DFT results

r2SCAN+rVV10 run on ZnCd3Se4 (P-43m, No. 215) finished: shear modulus μ = 17 GPa, Young's modulus E = 47 GPa
r²SCAN run on PtCs2H6 (Fm-3m, No. 225) finished: crystallographic density D_x = 4.29 g/cm³, energy above the convex hull of competing phases = -97 meV per atom, cohesive energy = 2.82 eV per atom
r2SCAN+rVV10 run on zirconium trisulfide (P21/m, No. 11) finished: average volume per atom = 20.9 Å3/atom
HSE06 run on CoLa2CaO6 (R-3, No. 148) finished: calculated E_g = 3.03 eV
r²SCAN run on BaHgO2 (R-3m) finished: crystallographic density D_x = 6.44 g/cm³, energy above the convex hull of competing phases = -173 meV per atom, cohesive energy = 3.81 eV per atom
r2SCAN+rVV10 run on GaZn2NaSe4(001) surface (I-42m, No. 121) finished: specific surface energy = 0.57 J/m²
r²SCAN run on Ti3ZrN4 (R-3m, No. 166) finished: logarithmic moment ω_log of the Eliashberg spectral function at the r2SCAN level = 31.6 meV, clean-limit London penetration depth (r2SCAN) = 37 nm, clean-limit coherence length (r2SCAN) = 43 nm, superconducting gap variation over the Fermi surface (r2SCAN) = 33 %, λ_ep⟨(ħω)²⟩ with the r²SCAN functional = 1223 meV²
r²SCAN run on Cu3Ta (P4/mmm, No. 123) finished: crystallographic density D_x = 11.76 g/cm³, energy above the convex hull of competing phases = 90 meV per atom, cohesive energy = 4.82 eV per atom, density of states at the Fermi level = 0.64 per eV per atom
r2SCAN+rVV10 run on Na8As2Se (C2/m) finished: average volume per atom = 24.1 Å3/atom
r2SCAN+D4 run on RhSbTe (P213, No. 198) finished: bulk modulus K = 118 GPa
r2SCAN+rVV10 run on galena (lead sulfide) (Fm-3m, No. 225) finished: net magnetization = 0.00 μB per atom
LAK run on KZn4P3 (R-3m) finished: crystallographic density D_x = 3.97 g/cm³, energy above the convex hull of competing phases = -11 meV per atom
r2SCAN+rVV10 run on GaCuTeS (Cc, No. 9) finished: net magnetization = 0.00 μB per atom
r²SCAN run on Cd3Ni(111) surface (P42/mnm, No. 136), ISPIN = 1 finished: specific surface energy = 0.93 J/m²
r²SCAN run on Th3AsN3 (R3m, No. 160) finished: ΔH_f = -1.82 eV per atom
r2SCAN+rVV10 run on Cs2TeS4 (C2/m) finished: average volume per atom = 32.1 Å3/atom
r2SCAN+DMFT at 600 K with a fixed double counting run on inverse Heusler AlCoFe2, double counting: fixed, bands: r2scan, kelvin: 600 finished: magnetic-ion share of the DMFT DOS at the gap edge where that share is smaller (0 if gapless or if a wide band sets the gap) = 0.00 %, average long-lived magnetic moment of the Fe atoms from DMFT = 1.57 μB
r²SCAN run on Li4Ni5O10 (P-1) finished: net magnetization = 0.00 μB per atom
r²SCAN run on ScKSiO4(010) surface (Pnma, No. 62) (remark: may be polar) finished: specific surface energy = 0.64 J/m²
derived from diffusion Monte Carlo on cohesion (with LDA's fixed nodes) and from the RPA on formation and cohesion (on r2SCAN's orbitals) run on rock-salt NaF (Fm-3m) finished: RPA underestimation of the cohesive energy = 0.16 eV per atom
the RPA on formation and cohesion (on r2SCAN's orbitals) run on Ag3AsS3 (R3c) finished: atomisation energy per atom within the random phase approximation (RPA) = 2.90 eV per atom
optB86b-vdW run on SnHgAg2TeSe3 (Cm, No. 8) finished: net magnetization = 0.00 μB per atom
r²SCAN run on CASN(010) surface (Cc, No. 9) finished: valence band maximum below the vacuum level = 4.75 eV
r2SCAN+rVV10 run on antifluorite lithium sulfide(111) surface finished: valence band maximum below the vacuum level = 4.81 eV